decomposition of surface-bound CH$_2$CH to surface-bound C$_2$H$_2$ and hydrogen adatom on Rh(100) by rev-vdW-DF2 (remark: this method missed its lab check) => transition-state energy relative to the adsorbed reactant 0.10 eV